1. bare anatase-phase TiO2 (101) substrate, surface Ti atom (bonded to 5 O, and to O of the adsorbate; 0.7 Å below the adsorbate-free surface's top heavy atom) beside intact adsorbed H2O, at a coverage of 0.86/nm²: HSE06 ΔSCF on r2SCAN+rVV10 geometries (remark: its calibration, in a metal, may not carry over; less sure for a transition metal in a compound) Ti 2p3/2 binding energy (referenced to the vacuum level of the adsorbate-free surface, calibrated to one measured line) 463.74 eV
2. (111)-oriented TiN with one NH on every N site of the next growth layer, Ti atom (in F3Ti; bonded to 3 F, and to N of the surface) of the adsorbed product of the step N-H* + TiF4 → N-TiF3* + HF, at a coverage of 1.08/nm²: PBEsol ΔSCF on r2SCAN+rVV10 geometries (remark: its lab check passed, but had no case like this; an idealized termination; its calibration, in a metal, may not carry over; the product may have lower forms; less sure for a transition metal in a compound) Ti 2p3/2 core-level binding energy relative to EF (calibrated against one experimental peak) 456.21 eV
3. bare C54-TiSi2(001), surface Ti atom (bonded to 7 Si, and to O of the adsorbate; 0.1 Å below the adsorbate-free surface's top heavy atom; one of 2 alike) beside reacted SO2 (split into 2 × O (on Si and Ti) and S (on Si and Ti)), coverage 0.64 per nm²: r2SCAN ΔSCF on r2SCAN+rVV10 geometries (remark: its lab check passed, but had no case like this; the thin slab distorts; the surface is metastable, as it has a lower form; its calibration, in a metal, may not carry over; other products may be lower) Ti 2p3/2 core-level binding energy relative to EF (calibrated against one experimental peak) 453.84 eV